Simulation summary

Crystal	Space group	Case	Method	Remark	Result
Sc4AuGa3	P4/mmm	-	OFR2	-	electronic DOS in a window of about ±0.4 eV centered on the Fermi energy 0.650 states/eV per atom
AuCr4GaS8	F-43m	cadmium-for-gold substitution, substitution level 1/4	HSE06	not the ground state; doubtful: it includes the strain energy of another functional's geometry	substitution energy E_sub -0.7 eV